[DFT (r2SCAN)] Y16Cu2P8S7 (space group P-3m1): minimum ħω_p over polarizations = 3.38 eV, intermediate-to-maximum principal plasma frequency ratio = 1, solar absorptance of a flat surface = 51 %, visible light transmittance of a film 10 nm thick = 79 %, negative of the ratio of the real to the imaginary part of the permittivity at 633 nm = 0.00, optical reflectance for 633 nm light = 11 %
[r2SCAN+rVV10] Bi2Hg3TaF12 (space group P-1): minimum ħω_p over polarizations = 0.00 eV, intermediate-to-maximum principal plasma frequency ratio = 0.45, solar absorptance of a flat surface = 60 %, visible light transmittance of a film 10 nm thick = 79 %, negative of the ratio of the real to the imaginary part of the permittivity at 633 nm = 0.00, optical reflectance for 633 nm light = 43 %
[DFT (r2SCAN)] In2GaO4 (space group Fd-3m): minimum ħω_p over polarizations = 3.59 eV, intermediate-to-maximum principal plasma frequency ratio = 1, solar absorptance of a flat surface = 59 %, visible light transmittance of a film 10 nm thick = 87 %, negative of the ratio of the real to the imaginary part of the permittivity at 633 nm = 0.04, optical reflectance for 633 nm light = 18 %
[r2SCAN+rVV10] BaHg (space group Pm-3m): minimum ħω_p over polarizations = 5.13 eV, intermediate-to-maximum principal plasma frequency ratio = 1, solar absorptance of a flat surface = 33 %, visible light transmittance of a film 10 nm thick = 36 %
[DFT (r2SCAN)] Zn2Ga4O7F (space group R3m): minimum ħω_p over polarizations = 3.20 eV, intermediate-to-maximum principal plasma frequency ratio = 1, solar absorptance of a flat surface = 55 %, visible light transmittance of a film 10 nm thick = 98 %, negative of the ratio of the real to the imaginary part of the permittivity at 633 nm = 0.00, optical reflectance for 633 nm light = 6 %
[DFT (r2SCAN)] BaN4 (space group Pnma): minimum ħω_p over polarizations = 1.45 eV, intermediate-to-maximum principal plasma frequency ratio = 0.61, solar absorptance of a flat surface = 43 %, visible light transmittance of a film 10 nm thick = 75 %, negative of the ratio of the real to the imaginary part of the permittivity at 532 nm = 1.55, optical reflectance for 532 nm light = 61 %
[DFT (PBEsol)] TiW6Re3 (space group P4/mmm), wavelength: 633, thickness: 10: minimum ħω_p over polarizations = 3.52 eV, intermediate-to-maximum principal plasma frequency ratio = 1, optical reflectance for 633 nm light = 54 %, negative of the ratio of the real to the imaginary part of the permittivity at 633 nm = 0.00, lightness L* = 78, a* value = 3
[DFT (r2SCAN)] NaFeNb2O6 (space group P4_2/nmc), wavelength: 633, thickness: 10: minimum ħω_p over polarizations = 2.47 eV, intermediate-to-maximum principal plasma frequency ratio = 0.98, photon-energy span of the optically clear window above the lowest-lying plasmon mode = 0.00 eV, optical reflectance for 633 nm light = 6 %, negative of the ratio of the real to the imaginary part of the permittivity at 633 nm = 0.00, lightness L* = 36
[DFT (r2SCAN)] Hf3TaV3C3Cl8 (space group P3m1), wavelength: 555, thickness: 200: minimum ħω_p over polarizations = 0.00 eV, intermediate-to-maximum principal plasma frequency ratio = 0.99, optical reflectance for 555 nm light = 17 %, negative of the ratio of the real to the imaginary part of the permittivity at 555 nm = 0.00, lightness L* = 49, a* value = 3
[DFT (r2SCAN)] K6AlAs2 (space group Ibam), wavelength: 555, thickness: 200: minimum ħω_p over polarizations = 0.93 eV, intermediate-to-maximum principal plasma frequency ratio = 0.37, optical reflectance for 555 nm light = 18 %, negative of the ratio of the real to the imaginary part of the permittivity at 555 nm = 0.00, lightness L* = 49, a* value = 4
[DFT (r2SCAN)] Cu5S2Cl3 (space group Cm): minimum ħω_p over polarizations = 1.31 eV, intermediate-to-maximum principal plasma frequency ratio = 0.76, solar absorptance of a flat surface = 68 %, visible light transmittance of a film 200 nm thick = 14 %, negative of the ratio of the real to the imaginary part of the permittivity at 555 nm = 0.00, optical reflectance for 555 nm light = 7 %
[r2SCAN+rVV10] PbLuMn2Te8 (space group Amm2): minimum ħω_p over polarizations = 0.19 eV, intermediate-to-maximum principal plasma frequency ratio = 0.99, solar absorptance of a flat surface = 50 %, visible light transmittance of a film 10 nm thick = 52 %, negative of the ratio of the real to the imaginary part of the permittivity at 633 nm = 0.00, optical reflectance for 633 nm light = 25 %
[DFT (r2SCAN)] MgZr2N3 (space group C2/m): minimum ħω_p over polarizations = 4.75 eV, intermediate-to-maximum principal plasma frequency ratio = 0.95, solar absorptance of a flat surface = 51 %, visible light transmittance of a film 200 nm thick = 13 %, negative of the ratio of the real to the imaginary part of the permittivity at 555 nm = 0.00, optical reflectance for 555 nm light = 8 %
[r2SCAN+rVV10] ScTiN2 (space group R-3m): minimum ħω_p over polarizations = 5.66 eV, intermediate-to-maximum principal plasma frequency ratio = 1, solar absorptance of a flat surface = 45 %, visible light transmittance of a film 10 nm thick = 70 %, negative of the ratio of the real to the imaginary part of the permittivity at 633 nm = 0.15, optical reflectance for 633 nm light = 26 %
[DFT (r2SCAN)] CaAl3C3 (space group P6_3/mmc): minimum ħω_p over polarizations = 2.75 eV, intermediate-to-maximum principal plasma frequency ratio = 0.98, solar absorptance of a flat surface = 63 %, visible light transmittance of a film 200 nm thick = 8 %, negative of the ratio of the real to the imaginary part of the permittivity at 555 nm = 0.00, optical reflectance for 555 nm light = 15 %
[DFT (r2SCAN)] W6O15N (space group Pm), wavelength: 555, thickness: 200: minimum ħω_p over polarizations = 0.77 eV, intermediate-to-maximum principal plasma frequency ratio = 0.62, photon-energy span of the optically clear window above the lowest-lying plasmon mode = 1.07 eV, optical reflectance for 555 nm light = 20 %, negative of the ratio of the real to the imaginary part of the permittivity at 555 nm = 0.00, lightness L* = 54
[DFT (r2SCAN)] Sr2LaBiAlO4 (space group P4/nmm): minimum ħω_p over polarizations = 0.01 eV, intermediate-to-maximum principal plasma frequency ratio = 1, solar absorptance of a flat surface = 54 %, visible light transmittance of a film 10 nm thick = 94 %, negative of the ratio of the real to the imaginary part of the permittivity at 633 nm = 0.00, optical reflectance for 633 nm light = 44 %
[r2SCAN+rVV10] LiCaPdAgSb2 (space group R3m): minimum ħω_p over polarizations = 3.89 eV, intermediate-to-maximum principal plasma frequency ratio = 1, solar absorptance of a flat surface = 44 %, visible light transmittance of a film 10 nm thick = 84 %, negative of the ratio of the real to the imaginary part of the permittivity at 633 nm = 0.58, optical reflectance for 633 nm light = 36 %
[DFT (r2SCAN)] W3O7N (space group Amm2): minimum ħω_p over polarizations = 1.57 eV, intermediate-to-maximum principal plasma frequency ratio = 0.79, solar absorptance of a flat surface = 65 %, visible light transmittance of a film 200 nm thick = 20 %, negative of the ratio of the real to the imaginary part of the permittivity at 555 nm = 0.00, optical reflectance for 555 nm light = 12 %
[r2SCAN+rVV10] Na3Sc3Zr2O6N2 (space group R-3m): minimum ħω_p over polarizations = 0.04 eV, intermediate-to-maximum principal plasma frequency ratio = 1, solar absorptance of a flat surface = 58 %, visible light transmittance of a film 10 nm thick = 81 %, negative of the ratio of the real to the imaginary part of the permittivity at 633 nm = 0.00, optical reflectance for 633 nm light = 10 %
[DFT (r2SCAN)] RbIr2B2 (space group I4/mmm): minimum ħω_p over polarizations = 0.75 eV, intermediate-to-maximum principal plasma frequency ratio = 1, solar absorptance of a flat surface = 68 %, visible light transmittance of a film 10 nm thick = 51 %, negative of the ratio of the real to the imaginary part of the permittivity at 633 nm = 0.00, optical reflectance for 633 nm light = 29 %
[DFT (r2SCAN)] NaSr3Si4 (space group Pmm2): minimum ħω_p over polarizations = 0.41 eV, intermediate-to-maximum principal plasma frequency ratio = 0.93, solar absorptance of a flat surface = 65 %, visible light transmittance of a film 10 nm thick = 35 %, negative of the ratio of the real to the imaginary part of the permittivity at 300 nm = 0.00, optical reflectance for 300 nm light = 43 %
[DFT (r2SCAN)] Nd14Bi6O15 (space group P-4m2): minimum ħω_p over polarizations = 0.01 eV, intermediate-to-maximum principal plasma frequency ratio = 1, solar absorptance of a flat surface = 52 %, visible light transmittance of a film 10 nm thick = 94 %, negative of the ratio of the real to the imaginary part of the permittivity at 633 nm = 0.00, optical reflectance for 633 nm light = 50 %
[r2SCAN+rVV10] CdB4N4 (space group P-6m2): minimum ħω_p over polarizations = 0.23 eV, intermediate-to-maximum principal plasma frequency ratio = 1, solar absorptance of a flat surface = 65 %, visible light transmittance of a film 10 nm thick = 68 %, negative of the ratio of the real to the imaginary part of the permittivity at 1550 nm = 4.36, optical reflectance for 1550 nm light = 64 %